Computed values

Crystal & Space group & Case & Theory & Result \\
\hline
CsAcSe2 & P63/mmc & -0.8% biaxial strain in the (11-20) plane & HSE06 & calculated bandgap energy 3.30 eV \\
Sc3Y2GaN6 & P3m1 & - & PET-MAD-S 1.6 (machine-learned potential) & average volume per atom 14.4 A^3/atom \\
HfPtCu4 & F-43m & - & r²SCAN & density of states within about 0.2 eV of the Fermi energy 0.412 states/eV per atom \\
YAsV2O8 & I-4m2 & - & vdW-DF3-opt2 & hole eff. mass (directional harmonic avg.) 1.450 m_0 \\
CaRuZn & Imma & - & PET-OMAD-S (machine-learned potential) & average volume per atom 17.5 A^3/atom \\
K2BaW2O8 & R-3m & - & r²SCAN & m_e* 0.50 m_0 \\
CaAlNi4 & F-43m & on the lattice of CaMgNi4 & HSEsol & calculated bandgap energy 0.00 eV \\
rutile hafnium oxide & P42/mnm & at 2.5 GPa & PET-OMat-S (machine-learned potential) & lowest optical-branch frequency at the BZ center (negative for an imaginary mode) 91.11 1/cm \\